Computed values

Within HSE06+SOC, hole transport in rock-salt quicklime is found to have a S at carrier concentration 1e+18 cm⁻³ and T = 600 K of 744 μV K⁻¹, a S at carrier concentration 1e+19 cm⁻³ and T = 600 K of 546 μV K⁻¹, a S at carrier concentration 1e+20 cm⁻³ and T = 600 K of 351 μV K⁻¹ and a S at carrier concentration 1e+21 cm⁻³ and T = 600 K of 171 μV K⁻¹.
monoclinic Ca₃K₂Si₃O₁₀ (space group C2/c, no. 15) was studied in r2SCAN meta-GGA, where its single-axis rms displacement u_rms (K, 0 K) equals 0.055 Å, its single-axis rms displacement u_rms (Ca, 0 K) equals 0.049 Å, its single-axis rms displacement u_rms (Si, 0 K) equals 0.041 Å and its single-axis rms displacement u_rms (O, 0 K) equals 0.061 Å.
orthorhombic CoYGe₂ (space group Cmcm, no. 63) was studied in r2SCAN meta-GGA, where its SC gap equals 0.045 meV, its London length λL equals 50 nm, its SC coherence length (ξ) equals 1900 nm, its phonon-enhanced Sommerfeld coefficient equals 5.6 mJ/(K² mol of formula units), its spin-summed density of states at the Fermi energy equals 0.42 per eV per atom and its Drude plasma energy equals 4.6 eV.
Within r2SCAN meta-GGA, orthorhombic InAsO₄ (indium arsenate) (space group Pnma, no. 62) (temp. 600 K) is found to have a phonon frequency below which 50% of the heat is carried of 51 1/cm and a phonon frequency below which 90% of the heat is carried of 165 1/cm.
Within r2SCAN meta-GGA, monoclinic SnYF₇ (space group P2₁, no. 4) is found to have an αe of 4.82, a conduction-band polaron binding energy of 248 meV, an electron polaron effective mass of 2.9 mₑ, a hole Fröhlich coupling constant of 24.7 and an effective LO phonon energy ħω_LO of 48 meV.
Within r2SCAN+rVV10, YAg3Te3 (space group R-3) is found to have a percent change in lattice parameter a per 1% change in volume of 0.36 and a percent expansion of the c axis for 1% volume expansion of 0.29.
AgCuGeSe3 (space group Cc) (at 300 K) was studied in r2SCAN meta-GGA, where its median mean free path Λ of thermal energy carriers equals 52 nm, its median vg (heat carriers) equals 1.8 km/s and its median phonon scattering time for heat-carrying modes equals 28 ps.
Sr7H12Cl2 (space group P-6) was studied in r2SCAN meta-GGA, where its stiffness matrix element C11 equals 77.6 GPa, its stiffness matrix element C12 equals 22.0 GPa, its stiffness matrix element C13 equals 20.8 GPa, its stiffness matrix element C33 equals 83.9 GPa and its stiffness matrix element C44 equals 29.6 GPa.
Within r2SCAN+SOC, electrons in SrBe3O4 (space group P-62c) is found to have a S at carrier concentration 1e+18 cm⁻³ and T = 600 K of -496 μV K⁻¹, a S at carrier concentration 1e+19 cm⁻³ and T = 600 K of -301 μV K⁻¹ and a S at carrier concentration 1e+20 cm⁻³ and T = 600 K of -127 μV K⁻¹.
cubic MgCo₂O₄ (magnesium cobaltite) (space group Fd3̄m, no. 227) was studied in r2SCAN+U, where its minimum Co–O interatomic distance equals 1.92 Å and its minimum Mg–O interatomic distance equals 1.94 Å.
Within r2SCAN meta-GGA, Lu3Al5O12 (space group Ia-3d) is found to have a specific heat (300 K) of 0.414 J/(g K).
Li2CeBr6 (space group P-31m) was studied in r2SCAN+rVV10, where its minimum Li–Br interatomic distance equals 2.74 Å and its minimum Ce–Br interatomic distance equals 2.78 Å.
Within PBEsol+SOC, hexagonal GaIrTa (space group P6̄2m, no. 189) is found to have a Drude plasma energy of 3.2 eV, a square root of the mean-square Fermi velocity of 0.40 ×10⁶ m/s, a spin-summed density of states at the Fermi energy of 0.38 per eV per atom, a λ of 0.46, an electron–phonon transport coupling constant λtr of 0.52 and a phonon energy ħω where cumulative λtr(ω) reaches λtr/2 of 15 meV.
rhombohedral WMnCa₂O₆ (space group R3, no. 146) (temp. 300 K) was studied in r2SCAN+U, where its phonon frequency at 50% of cumulative κ_lat (grain size 100 nm) equals 69 1/cm and its phonon frequency at 90% of cumulative κ_lat (grain size 100 nm) equals 205 1/cm.
LiNbO3-type FeScO3 (space group R3c) was studied in r2SCAN+U and HSE06, where its static εr equals 20.3.
Within r2SCAN meta-GGA, monoclinic TiZrCa₂O₆ (space group P2₁/c, no. 14) is found to have a static εr of 60.7.